Calculations on W_2 cluster on Si(100)-(2×1) with Cl on both dimer atoms, one apiece (lowest-energy structure found, surface reactions included) with PBEsol (remark: the same calculation in r2SCAN+rVV10 missed its lab check; it reacts with the surface, and a lower structure may well be missing) yield an energy per atom relative to the bulk metal of 2.34 eV and a binding energy per atom against free atoms (positive if bound) of 6.81 eV.
With r2SCAN+rVV10, we obtain for Fe_3 cluster on the clean GaN(10-10) surface (lowest-energy structure found, unreacted with the surface) (remark: this method missed its lab check) an energy per atom relative to the bulk metal of 1.57 eV and a binding energy per atom against free atoms (positive if bound) of 3.31 eV.
Calculations on Cu_2 cluster on the clean IrO2(110) surface (lowest-energy structure found, unreacted with the surface) with PBEsol (remark: the same calculation in r2SCAN+rVV10 missed its lab check; the thin slab distorts) yield an energy per atom relative to the bulk metal of 0.51 eV and a binding energy per atom against free atoms (positive if bound) of 3.57 eV.
With rev-vdW-DF2, we obtain for a cluster of 3 rhenium atoms on an octahedrally coordinated (1T) SnS2 monolayer (lowest-energy structure found, surface reactions included) (remark: the same calculation in r2SCAN+rVV10 missed its lab check; it reacts with the surface, and a lower structure may well be missing) an energy per atom relative to the bulk metal of 1.25 eV and a binding energy per atom against free atoms (positive if bound) of 6.83 eV.